Crystal	Space group	Case	Method	Remark	Engineering shear strain γ at the ideal shear strength [%]
SiC (silicon carbide)	F-43m	shear plane (110), shear direction [1-10], remaining stresses zero	PBEsol	not checked against measurements; another distortion may set in much earlier	49
CdTe (cadmium telluride)	F-43m	shear plane (111), shear direction [-1-12], remaining stresses zero	r2SCAN	not checked against measurements; in r2SCAN an instability sets in before the peak	38.5